Simulation summary

[GGA-PBEsol] paramontroseite vanadium dioxide (Pnma, No. 62), ε_biax = -1.2% in the (010) plane: electronic density of states near the Fermi level (within about 0.4 eV) = 0.513 states/eV per atom, spin polarisation in the vicinity of the Fermi level = 84.95 %, maximum local spin moment = 0.834 μ_B, strain energy per atom = 1.602 meV/atom, average in-plane stress (σxx + σyy)/2 (tensile > 0) = -2.102 GPa
[TPSS] AgAu₃SnSb (Pmm2, No. 25): electronic density of states near the Fermi level (within about 0.4 eV) = 0.324 states/eV per atom
[SG4] HfZr₂In₉ (Fmmm, No. 69): electronic density of states near the Fermi level (within about 0.4 eV) = 0.376 states/eV per atom, mixing energy relative to ZrIn₃ and HfIn₃ in the I4/mmm structure = -0.342 meV/atom
[r²SCAN] Hf2Zr4Ga3N3 (P1): electronic density of states near the Fermi level (within about 0.4 eV) = 0.354 states/eV per atom, highest Gamma-point phonon wavenumber of the calculated cell = 535.5 1/cm, mixing energy relative to Hf₂GaN and Zr₂GaN in the R3m structure = -1.169 meV/atom